Hf₃As₄ in C2/m by r2SCAN -> ρ 8.936 g/cm³, mean NN distance 2.654 Å, unit-cell parameter a 12.70 Å, b 3.789 Å, c-axis lattice parameter 6.581 Å, angle β between the conventional lattice vectors a and c 101.4 °
BiSbOSe2 in Cmc21 by MACE-MPA-0+D3(BJ) (machine-learned potential) -> formation energy from the elements -0.68 eV per atom
ScIn₃S₆ in R3̄, +0.5% biaxial strain in the (10-10) plane by PBEsol -> electron band mass 0.15 m₀
WTiMo₂O₈ in Cm by PET-OMat-S (machine-learned potential) -> cell volume per atom 13.8 Å³ per atom
W₂NbAl₅ in I4/mmm by PET-OMAD-S (machine-learned potential) -> lowest zone-center optical phonon frequency (negative if imaginary) 92.95 cm-1
Pt3Ni4Ge4 in P3m1, +2.4% uniaxial strain along [0001] by r2SCAN -> calculated band gap 0.00 eV
Fe₂Co₃Ge in P3̄m1 by SCAN -> net spin moment 1.82 μB per atom
RuPt2PdSi4 in Pm by SevenNet-l3i5 (machine-learned potential) -> lowest zone-center optical phonon frequency (negative if imaginary) 46.68 cm-1